Task: estimate the transition-state theory on ωB97M-V//PBE0-D3(BJ) result for the gas-phase reaction Ir(allyl)(CO)2 + NH3 → Ir(NH2)(CO)2 + propene (remark: not checked against measurements; the saddle lies below the separated products; the barrier from the reactants' complex may be much higher).
Answer: base-10 logarithm of the per-molecule reaction rate in s⁻¹ at 200 °C and p(co-reactant) = 100 Pa -5.5, base-10 logarithm of the per-molecule reaction rate in s⁻¹ at 300 °C and p(co-reactant) = 100 Pa -4.1 and base-10 logarithm of the per-molecule reaction rate in s⁻¹ at 400 °C and p(co-reactant) = 100 Pa -3.1

Task: estimate the scalar-relativistic r2SCAN result for an isolated neutral Ru–Xe atom pair (lowest-energy electronic solution found).
Answer: energy difference ΔE between the second-lowest and lowest electronic configurations found at a separation of 0.35 Å 0.92 eV, energy difference ΔE between the second-lowest and lowest electronic configurations found at a separation of 0.4 Å 0.98 eV, energy difference ΔE between the second-lowest and lowest electronic configurations found at a separation of 0.5 Å 0.68 eV, energy difference ΔE between the second-lowest and lowest electronic configurations found at a separation of 0.6 Å 0.15 eV, energy difference ΔE between the second-lowest and lowest electronic configurations found at a separation of 0.7 Å 0.17 eV and energy difference ΔE between the second-lowest and lowest electronic configurations found at a separation of 1.2 Å 0.34 eV

Task: estimate the GGA-PBEsol result for a rhenium substitutional in Ni (remark: the same calculation in RPBE missed its lab check).
Answer: diagonal component of the isotropic elastic dipole tensor, P11 = P22 = P33 (positive for lattice expansion) 5.5 eV

Task: estimate the rev-vdW-DF2 result for the reaction Ni(Me-amd)* + H* → Ni* + HMe-amd* on Si-terminated NiSi2(111) (HMe-amd: N,N'-dimethylacetamidine, Me-amd: N,N'-dimethylacetamidinate).
Answer: dTS(Ni-N), breaking bond 3.68 angstrom, r(N···H) of the newly forming bond in the transition structure 1.55 angstrom, ν_imag of the transition state (magnitude, slab frozen) 637 cm-1, Q_ads^TS (Bader, net) -1.26 e and E_ZPE(TS) − E_ZPE(IS) -0.09 eV

Task: estimate the r2SCAN+rVV10 result for the reaction [C5H4N]* + Ru(tmm)(CO)3 → [C5H4N]Ru(tmm)(CO)2* + CO (Ru(tmm)(CO)3 = tricarbonyl(trimethylenemethane)ruthenium) at a full inhibitor layer of pyridine (bound by pyridine → C5H4N* + H*; 3.8 per nm²), less one molecule per cell, on bare C54 TiSi₂(001) surface (1.57 nm² surface unit cell) (remark: not checked against measurements; a structure isn't fully relaxed; from a constrained structure, not a true saddle; the slab has a lower form; the true top may be higher).
Answer: ΔETS (vs. separated reactants) 1.93 eV and ΔE‡ (from the adsorbed state) 2.59 eV

Task: estimate the r2SCAN-D4//ωB97X-D3(BJ) result for the electron-induced dipolar dissociation of gaseous PtOCl into O⁻ and PtCl⁺ (remark: not checked against measurements; a ground state's spin is unsure).
Answer: thermochemical threshold at 0 K 12.61 eV

Q: What does CCSD(T)//ωB97X-D3(BJ) give for the gas-phase dissociation RuMeF → RuF + CH3 (remark: not checked against measurements)?
A: The bond dissociation energy (BDE) at 0 K is 2.65 eV.

Task: estimate the RPBE on rescaled r2SCAN geometries result for a substrate-free layer, 1.9 nm thick, parallel to the (110) plane of RuAl intermetallic (space group No. 221) (9-atomic-layer slab, ordered N adsorption on the top side at a coverage of 7.9 × 10¹⁴ atoms/cm², conduction along [001] at 300 K) (remark: not checked against measurements).
Answer: width-normalized ballistic conductance at ΔEF = -0.2 eV 26.0 G₀/nm, width-normalized ballistic conductance at ΔEF = -0.1 eV 26.9 G₀/nm, width-normalized ballistic conductance at ΔEF = +0.1 eV 21.9 G₀/nm and width-normalized ballistic conductance at ΔEF = +0.2 eV 19.0 G₀/nm